DFT results

## TiPt2Se3S3 (space group R3), 1:1 superlattice
r²SCAN+D3(BJ) results
volume: 20.7 Å³/atom